| formula | space group | case | functional | remark | density of states within about 0.4 eV of the Fermi energy [states/eV per atom] | spin polarisation near the Fermi level [%] | net spin magnetization integrated over the cell [μ_B] | maximum spin magnetic moment on a single atom [μ_B] |
|---|---|---|---|---|---|---|---|---|
| V₂CoNiSi₂ | R3̄m | neutral vanadium on the Ni site, supercell size: 24 atoms | r2SCAN | doubtful | 0.650 | -10.74 | 2.045 | 1.295 |